{"formula": "Ca2CuAuZn4Sn2", "sg": "#38", "xc": "DFT (LDA)", "remark": "doubtful: it includes the strain energy of another functional's geometry", "energy of mixing from CaAuZn2Sn and CaCuZn2Sn in the I4mm structure [meV/atom]": -3.815}